crystal & symmetry & case & theory & remark & work function φ [eV] & experimental value \\
\hline
(110) Pt5Ag4 surface & I4/mmm & 12.0 Å film & DFT-r2SCAN & - & 4.9 & - \\
IrPt & I41/amd & (001) surface, 3.9 Å film & DFT-r2SCAN & - & 5.8 & - \\
(101) Y3CuZn2 surface & P4/mmm & 6.6 Å film & HISS & - & 3.7 & - \\
(001) RhPt2Pd8 surface & C2/m & 5.9 Å film & DFT-HSE06 & - & 5.2 & - \\
(100) Zr4RhGa surface & I422 & 6.6 Å film & r2SCAN+D3(BJ)+SOC & - & 3.4 & - \\
(101) FeRh3Al2 surface & P4/mmm & 5.6 Å film & DFT-r2SCAN & - & 4.2 & - \\
(111) Pd2Si surface & Fm-3m & 13.1 Å film & DFT-r2SCAN & - & 4.5 & Pd2Si (P-62m): work function = 5.1 eV (approximate mid-value of reported values) \\
TeAsCl & P63mc & 2D sheet, 3 layers & rVV10 & doubtful & 7.3 & - \\
(010) V4NiGa surface & Cmmm & 18.6 Å film & DFT-PBEsol & - & 5.3 & - \\
(11-20) SrMgAgZn surface & R3m & 7.0 Å film & BEEF-vdW & - & 3.4 & - \\
(110) Y2CuGa surface & Fm-3m & 7.4 Å film & mBEEF & - & 3.7 & - \\
Sc4ZnC2Bi & P-6m2 & (11-20) surface, 8.4 Å film & r2SCAN+rVV10 & - & 2.9 & - \\
(110) Ru4Ni surface & Immm & 8.6 Å film & DFT-r2SCAN & - & 5.0 & - \\
Ta5Ru & P4/mmm & (110) surface, 11.3 Å film & MS-PBEl & - & 4.5 & - \\
Sc3RhNi2 & P4/mmm & (110) surface, 6.6 Å film & BEEF-vdW & - & 3.9 & - \\
(100) Pd2Au5Ag2 surface & C2/m & 8.5 Å film & DFT-PBEsol & doubtful & 4.9 & - \\
(101) NbSiSb surface & P4/nmm & 13.3 Å film & DFT-HSE06 & - & 4.8 & - \\
(100) Rh7In3 surface & C2/m & 13.7 Å film & DFT-r2SCAN & - & 4.7 & - \\
Au2Cu3Al2 & C2/m & (001) surface, 6.3 Å film & r2SCAN+SOC & - & 4.3 & - \\
CuZn3Ga & Cmcm & (100) surface, 4.3 Å film & DFT-PBEsol & - & 4.5 & - \\
(100) Y2Ge5 surface & Pmmn & 9.7 Å film & DFT-PBEsol & - & 3.9 & - \\
(110) MgSc2Ir surface & P4/mmm & 17.6 Å film & DFT-r2SCAN & - & 3.5 & - \\
(110) YSc4 surface & I4/m & 10.4 Å film & TM & - & 3.1 & - \\
(10-10) ScCoGe surface & P-62m & 16.5 Å film & DFT (LDA) & - & 3.7 & - \\
(11-20) HfPdNiAl surface & P-6m2 & 8.3 Å film & DFT-r2SCAN & - & 4.4 & - \\
(10-10) TiTaAl surface & P63/mmc & 7.9 Å film & DFT-HSE06 & - & 3.9 & - \\
(100) SrMgAgSn2 surface & I-4m2 & 13.8 Å film & BEEF-vdW & - & 3.7 & - \\
NbCoGe & Pnma & (001) surface, 14.2 Å film & r2SCAN+rVV10+SOC & - & 4.1 & - \\
(10-10) Ta2Ni3Al surface & P63/mmc & 8.4 Å film & DFT (LDA) & - & 4.1 & - \\
Nb5Cr4Fe & P4/mmm & (110) surface, 8.6 Å film & DFT-PBEsol & - & 4.6 & - \\
(110) Ti3TaMn2 surface & P4/mmm & 8.4 Å film & DFT-PBEsol & - & 4.5 & - \\
(100) MgPdGa surface & Pnma & 8.7 Å film & DFT (LDA) & - & 3.6 & - \\